crystal & case & method & remark & base-10 logarithm of the NiSi(010)-to-HfO2 uptake rate ratio at 250 °C & base-10 logarithm of the NiSi(010)-to-HfO2 uptake rate ratio at 400 °C & base-10 logarithm of the NiSi(010)-to-HfO2 uptake rate ratio at 550 °C \\
\hline
bare NiSi(010), in the setting Pnma, whose b is the shortest axis versus amorphous HfO2 with 6.7 OH per nm² & initial uptake of MoO2Cl2 with no inhibitor, partial pressure of the precursor: 10 Pa & transition-state theory on rev-vdW-DF2//r2SCAN+rVV10 (no better than guessing on published processes) & this method missed its lab check on sticking probabilities; first steps on ideal surfaces, not a film's selectivity; one patch of a glass that a learned potential made; the slab has a lower form; this approach missed its lab check on selectivity; uptake on NiSi(010) may be too high & 0.0 & 0.1 & 0.4 \\